When TaIrCo₄ (F4̄3m) is calculated with DFT-HSE06 (remark: doubtful: the run may have ended in a false, metastable or unconverged electronic or spin state), the density of states N(E) averaged over approximately E_F ± 0.2 eV is 0.366 states/eV per atom, the degree of spin polarisation around E_F is -87.77 % and the maximum local spin moment is 2.161 Bohr magnetons.

We ran DFT-r2SCAN on Ca₂MgNi₄Al₃ (P4̄m2) (lattice parameters set to Ca₂MgPt₄Al₃ values) and found that its density of states N(E) averaged over approximately E_F ± 0.2 eV is 0.605 states/eV per atom.